Calculated properties

| Compound | Space group | Theory | Result |
|---|---|---|---|
| cubic GaMnRh2 | Fm-3m | DFT-r2SCAN | atomization energy per atom 4.92 eV atom⁻¹; density of states at the Fermi level 0.32 per eV per atom; band-structure Sommerfeld coefficient γ_band 3.04 mJ/(mol K²) |
| MnFePt2 | Cmmm | DFT-r2SCAN | zz component of the Pt electric-field-gradient tensor in its principal axis system 9.57 ×10²¹ V/m²; ηQ(Pt) 0.10 |